Simulation summary

Sc8Hf2Zr (P-1, No. 2), substitutional Ta impurity at the Sc site (next to 2 Hf, 9 Sc and 1 Zr), 1/24 substitution by SOGGA11 => density of states within about 0.4 eV of the Fermi level 1.543 states/eV per atom
Sc4Rh2CoPd (R-3m, No. 166), neutral B interstitial defect, periodic cell with 32 atoms by HISS (remark: doubtful: a missing or small moment may come from starting with too little spin, or none) => density of states within about 0.4 eV of the Fermi level 0.425 states/eV per atom
Hf4Nb2TiC7 (Imm2, No. 44), substitutional vanadium impurity at the Nb site (site 1 of 2), 1/4 substitution by r²SCAN+SOC => density of states within about 0.4 eV of the Fermi level 0.254 states/eV per atom
Nb6WC2N5 (P1), neutral N-on-C antisite (next to 6 Nb), 28-atom cell by r²SCAN+D3(BJ) => density of states within about 0.4 eV of the Fermi level 0.233 states/eV per atom